Simulation summary

γ2-Mn5Al8 [R3m], (11-20) surface, ending in 2 Al over Mn2Al2
functional: r2SCAN
tensile surface stress averaged over directions: 0.8 N/m